First-principles data

ordered In0.5Sc0.5N (P3m1, No. 156) by LDA (remark: doubtful: it includes the strain energy of another functional's geometry) -> enthalpy of formation -1.05 eV atom⁻¹